Task: estimate the LAK result for Ni2CuAl3 [P4mm] (+0.8% uniaxial strain along [001]).
Answer: near-Fermi-level density of states (DOS, window half-width ≈ 0.2 eV) 0.348 states/eV per atom

Q: What does PBEsol give for WVO4 [I-4m2]?
A: The near-Fermi-level density of states (DOS, window half-width ≈ 0.2 eV) is 0.341 states/eV per atom, the Hill shear modulus is 124.1 GPa, the VRH Young's modulus is 311.3 GPa, the elastic stiffness coefficient c11 is 733.2 GPa, the elastic stiffness coefficient c12 is 100.7 GPa and the elastic stiffness coefficient c13 is 31.33 GPa.

Task: estimate the PBE result for BaGd [Pm-3m] (+1% biaxial strain in the (001) plane) (remark: doubtful).
Answer: near-Fermi-level density of states (DOS, window half-width ≈ 0.2 eV) 2.382 states/eV per atom and spin polarization around the Fermi energy -32.43 %

Task: estimate the LDA (VWN) result for HfSTe [P3m1].
Answer: near-Fermi-level density of states (DOS, window half-width ≈ 0.2 eV) 0.245 states/eV per atom and avg. Fermi velocity vF 4.011 10⁵ m/s

Q: What does WC give for NiPdSi2 [Pmn2_1]?
A: The near-Fermi-level density of states (DOS, window half-width ≈ 0.2 eV) is 0.291 states/eV per atom.

Q: What does PBE+SOC give for MoTaC2 [P-3m1]?
A: The near-Fermi-level density of states (DOS, window half-width ≈ 0.2 eV) is 0.576 states/eV per atom and the avg. Fermi velocity vF is 3.828 10⁵ m/s.

Q: What does r2SCAN give for a freestanding sheet of ReMoS4?
A: The near-Fermi-level density of states (DOS, window half-width ≈ 0.2 eV) is 0.483 states/eV per atom.

Q: What does LDA give for CdGaCu [Pmmm] ((001)-plane biaxial strain: -2.25%)?
A: The near-Fermi-level density of states (DOS, window half-width ≈ 0.2 eV) is 0.298 states/eV per atom, the avg. Fermi velocity vF is 10.69 10⁵ m/s, the strain energy is 13.33 meV atom⁻¹ and the mean in-plane stress σ∥ (positive = tensile) is -5.862 GPa.

Task: estimate the rSCAN result for TlSe (thallium monoselenide) [P6_3/mmc] ((0001)-plane biaxial strain: +1%).
Answer: near-Fermi-level density of states (DOS, window half-width ≈ 0.2 eV) 0.515 states/eV per atom, avg. Fermi velocity vF 5.696 10⁵ m/s and mean in-plane stress σ∥ (positive = tensile) 0.344 GPa

Task: estimate the LDA result for HgCsCl3 [Pm-3m] (in the CsPbCl3 lattice) (remark: doubtful).
Answer: near-Fermi-level density of states (DOS, window half-width ≈ 0.2 eV) 0.090 states/eV per atom

Task: estimate the LDA result for ScVSe2Te2 [P-6m2] (-1% biaxial strain in the (0001) plane).
Answer: near-Fermi-level density of states (DOS, window half-width ≈ 0.2 eV) 0.583 states/eV per atom, spin polarization around the Fermi energy -27.48 % and largest atomic spin magnetic moment 0.908 μ_B

Task: estimate the WC result for NiPdGeSi [Pmm2] (under 4.5 GPa).
Answer: near-Fermi-level density of states (DOS, window half-width ≈ 0.2 eV) 0.307 states/eV per atom and avg. Fermi velocity vF 6.166 10⁵ m/s

Q: What does PBEsol give for RuHfSr2O6 [I4/m] (uniaxial strain ∥ [100]: +2.4%, transverse dimensions constant)?
A: The near-Fermi-level density of states (DOS, window half-width ≈ 0.2 eV) is 0.274 states/eV per atom, the spin polarization around the Fermi energy is -92.33 %, the largest atomic spin magnetic moment is 1.385 μ_B, the strain energy is 5.674 meV atom⁻¹ and the σ (uniaxial, tension positive) is 6.268 GPa.

Task: estimate the LDA result for BiO2 (dibismuth tetroxide) [P4_2/mnm] (under 4 GPa).
Answer: near-Fermi-level density of states (DOS, window half-width ≈ 0.2 eV) 0.358 states/eV per atom

Q: What does LDA give for Nb2CN [Imm2] ((001)-plane biaxial strain: +0.5%)?
A: The near-Fermi-level density of states (DOS, window half-width ≈ 0.2 eV) is 0.525 states/eV per atom and the avg. Fermi velocity vF is 3.344 10⁵ m/s.

Task: estimate the PBEsol result for Al2CuAg [P-6m2] ((10-10)-plane biaxial strain: +1%).
Answer: near-Fermi-level density of states (DOS, window half-width ≈ 0.2 eV) 0.251 states/eV per atom, strain energy 2.026 meV atom⁻¹ and mean in-plane stress σ∥ (positive = tensile) 2.045 GPa

Task: estimate the PBEsol result for CuCo [P-6m2].
Answer: near-Fermi-level density of states (DOS, window half-width ≈ 0.2 eV) 1.035 states/eV per atom, avg. Fermi velocity vF 3.121 10⁵ m/s, spin polarization around the Fermi energy -67.29 % and largest atomic spin magnetic moment 1.619 μ_B

Task: estimate the PBE result for InAlTe2 [R-3m] (-2.4% uniaxial strain along [11-20]).
Answer: near-Fermi-level density of states (DOS, window half-width ≈ 0.2 eV) 0.180 states/eV per atom, avg. Fermi velocity vF 6.725 10⁵ m/s, strain energy 2.385 meV atom⁻¹ and σ (uniaxial, tension positive) -1.167 GPa

Task: estimate the r2SCAN result for Sn2SeTe [Pmn21] (on the lattice of Ge2SeTe).
Answer: near-Fermi-level density of states (DOS, window half-width ≈ 0.2 eV) 0.058 states/eV per atom

Q: What does PBE give for VFeSi2 [P2_1]?
A: The near-Fermi-level density of states (DOS, window half-width ≈ 0.2 eV) is 0.820 states/eV per atom.

Q: What does WC give for Pd2Si [P-62m] (-3% biaxial strain in the (0001) plane)?
A: The near-Fermi-level density of states (DOS, window half-width ≈ 0.2 eV) is 0.231 states/eV per atom, the strain energy is 12.83 meV atom⁻¹ and the mean in-plane stress σ∥ (positive = tensile) is -5.078 GPa.

Task: estimate the r2SCAN+rVV10 result for HfWS3Te [P3m1] (under 2 GPa).
Answer: near-Fermi-level density of states (DOS, window half-width ≈ 0.2 eV) 0.378 states/eV per atom

Q: What does PBE+D3(BJ) give for SnZnCu2O4 [P4mm] (under 1.5 GPa)?
A: The near-Fermi-level density of states (DOS, window half-width ≈ 0.2 eV) is 0.305 states/eV per atom.

Q: What does PBEsol give for ordered PtGe0.5Si0.5 [Pmc2_1]?
A: The near-Fermi-level density of states (DOS, window half-width ≈ 0.2 eV) is 0.240 states/eV per atom.

Q: What does LDA give for CuPtV2Sc2 [P4/mmm] (under 12 GPa)?
A: The near-Fermi-level density of states (DOS, window half-width ≈ 0.2 eV) is 0.882 states/eV per atom.

Task: estimate the PBEsol result for TiW2ZrSi4 [Pm] (strained +4.5% in shear between [010] and [001]).
Answer: near-Fermi-level density of states (DOS, window half-width ≈ 0.2 eV) 0.641 states/eV per atom, strain energy 10.94 meV atom⁻¹ and τ 5.263 GPa

Task: estimate the LDA result for ordered TaSi1.5Ge0.5 [Amm2].
Answer: near-Fermi-level density of states (DOS, window half-width ≈ 0.2 eV) 0.270 states/eV per atom

Q: What does rSCAN give for LiPtF6 [R-3]?
A: The near-Fermi-level density of states (DOS, window half-width ≈ 0.2 eV) is 0.974 states/eV per atom.

Task: estimate the PBEsol result for D022 tantalum trialuminide [I4/mmm] (uniaxially strained by +1% along [110]).
Answer: near-Fermi-level density of states (DOS, window half-width ≈ 0.2 eV) 0.159 states/eV per atom, avg. Fermi velocity vF 3.456 10⁵ m/s, strain energy 1.456 meV atom⁻¹ and σ (uniaxial, tension positive) 2.943 GPa

Q: What does r2SCAN give for Ru7Co [P4/mmm] (+1.6% uniaxial strain along [001])?
A: The near-Fermi-level density of states (DOS, window half-width ≈ 0.2 eV) is 1.099 states/eV per atom, the strain energy is 3.831 meV atom⁻¹ and the σ (uniaxial, tension positive) is 5.714 GPa.

Task: estimate the r2SCAN result for NbMo3C3Si [Immm].
Answer: near-Fermi-level density of states (DOS, window half-width ≈ 0.2 eV) 0.653 states/eV per atom

Task: estimate the PBE result for TiPbLiH6 [F-43m] ((001)-plane biaxial strain: +2%).
Answer: near-Fermi-level density of states (DOS, window half-width ≈ 0.2 eV) 0.422 states/eV per atom, spin polarization around the Fermi energy 59.77 %, largest atomic spin magnetic moment 0.249 μ_B, strain energy 1.983 meV atom⁻¹ and mean in-plane stress σ∥ (positive = tensile) 1.292 GPa